First-principles data

## Sc2Ti3Ge4 (Pnma), (100) surface
DFT-r2SCAN results
WF: 3.68 eV

## TiMo2B2 (P4/mbm), (301) surface
DFT-r2SCAN results
WF: 4.16 eV

## (221)-oriented L12 PtFe₃ surface
DFT-r2SCAN results
WF: 4.54 eV

## (211)-oriented IrZr surface (Pnma)
DFT-PBEsol results
WF: 4.06 eV

## (10-12)-oriented PdPrSb surface (P6₃/mmc)
DFT-r2SCAN results
WF: 3.39 eV

## (310)-oriented Al₂CrC₂ surface (C2)
DFT-r2SCAN results
WF: 4.38 eV

## (010)-oriented Ga₂ZrGe surface (Cmcm)
DFT-r2SCAN results
WF: 4.62 eV

## (010)-oriented Ni₃La₂ surface (Cmcm)
DFT-r2SCAN results
WF: 2.35 eV

## TiBeGa (P63/mmc), (11-28) surface
DFT-r2SCAN results
WF: 4.20 eV

## Hf3WC4 (Cmmm), (021) surface
DFT-r2SCAN results
WF: 3.38 eV

## (110)-oriented Zr₂CaN₃ surface (I4/mmm)
DFT-PBEsol results
WF: 2.48 eV

## (311)-oriented Pd₆Mn₂B surface (Fm-3m)
DFT-r2SCAN results
WF: 4.47 eV

## Gd2IrTe (Cmcm), (010) surface
r2SCAN+rVV10 results
WF: 3.87 eV

## (10-10)-oriented Al₃CoSc₂ surface (P6₃/mmc)
DFT-r2SCAN results
WF: 3.54 eV

## (311)-oriented Ga₂Zr surface (Cmmm)
DFT-r2SCAN results
WF: 4.23 eV

## (112)-oriented Al₂TaGe surface (I4/mmm)
DFT-r2SCAN results
WF: 4.39 eV

## LiCr4N5 (C2/m), (201) surface
DFT-r2SCAN results
WF: 4.04 eV

## (121)-oriented NiTlO₃ surface (Pnma)
DFT-r2SCAN results
WF: 6.04 eV

## (132)-oriented Ru₆Ti₃ScSi₂ surface (Immm)
DFT-r2SCAN results
WF: 4.28 eV

## (01-15)-oriented V₂B₂C surface (R-3m)
DFT-r2SCAN results
WF: 4.51 eV

## (001)-oriented Cu₂Ni₉NbLi₂Sb₄ surface (I4/mmm), no spin
DFT-r2SCAN results
WF: 3.64 eV

## (10-12)-oriented Re₂NbN₂ surface (P6₃/mmc)
DFT-r2SCAN results
WF: 4.42 eV

## (213)-oriented HfRh₂Ge surface (I4/mmm)
DFT-r2SCAN results
WF: 4.42 eV

## (20-21)-oriented PdRhBa₂ surface (P-3m1)
DFT-r2SCAN results
WF: 2.06 eV

## (110)-oriented V₂NbO₆ surface (P4₂/mnm)
DFT-r2SCAN results
WF: 5.24 eV

## YRu2B2 (Fddd), (101) surface
DFT-r2SCAN results
WF: 3.81 eV

## (111)-oriented GaCu₆Ge surface (P4/mmm)
DFT-r2SCAN results
WF: 4.62 eV

## (114)-oriented Ta₃B₄ surface (Immm)
DFT-r2SCAN results
WF: 3.95 eV

## (10-11)-oriented Ta₃ScN₄ surface (P-3m1)
DFT-r2SCAN results
WF: 3.11 eV

## (001)-oriented Mo₁₆Ta₂H₃Te₂₄ surface (P-1)
DFT-r2SCAN results
WF: 5.02 eV

## Ir2Si (Fm-3m), (210) surface
DFT-r2SCAN results
WF: 5.36 eV

## (010)-oriented ZrSc₂Ge₃ surface (Cmcm)
DFT-r2SCAN results
WF: 3.02 eV